Calculated properties

| Crystal | Space group | Case | Theory | Remark | Surface energy per unit area [J m-2] |
|---|---|---|---|---|---|
| triclinic SnSb₃S₃Br₅ | P1, #1 | (0 0 1) facet | r2SCAN+rVV10 | - | 0.23 |
| triclinic KZn₈GaAl₁₀S₂₄ | P1, #1 | (0 1 -1) facet | r2SCAN | - | 0.57 |
| trigonal La₇Ti₈Sb₈O₄₅(BO₃) | P3, #143 | (10-11) facet | r2SCAN | may be polar | 0.98 |
| cubic ZrMnNi₄ | F-43m, #216 | (1 0 0) facet | r2SCAN | - | 2.29 |
| monoclinic Th₂CoGe₂ | C2/m, #12 | (1 1 2) facet | r2SCAN | - | 1.17 |
| perovskite caesium calcium hydride | Pm-3m, #221 | (2 1 0) facet | r2SCAN+rVV10 | - | 0.59 |
| monoclinic ZnGa₄SnSi₃O₁₅ | P2₁/m, #11 | (0 0 1) facet | r2SCAN | - | 0.52 |
| NaAgF2 | R-3m | (10-17) surface | r2SCAN | - | 0.50 |
| orthorhombic AlTe₃ | Ibam, #72 | (1 0 0) facet | r2SCAN+D4 | - | 0.10 |
| tetragonal PtCuBe₂ | P4/mmm, #123 | (1 1 1) facet | r2SCAN | - | 1.67 |
| triclinic Ti₁₅Sn₄WO₄₀ | P1, #1 | (1 0 0) facet | r2SCAN | - | 1.04 |
| orthorhombic BaIrAs₂ | Cmcm, #63 | (1 3 1) facet | r2SCAN | - | 0.67 |
| NiAs-type TiAs | P63/mmc | (20-21) surface | r2SCAN | - | 1.45 |
| tetragonal TiNb₃SiS₄ | I4/mcm, #140 | (1 0 0) facet | r2SCAN | - | 0.00 |
| LaGeAsO6 | P312 | (2-1-12) surface | r2SCAN | - | 1.10 |
| tetragonal lanthanum oxytelluride | I4/mmm, #139 | (0 0 1) facet | r2SCAN | may be polar | 1.62 |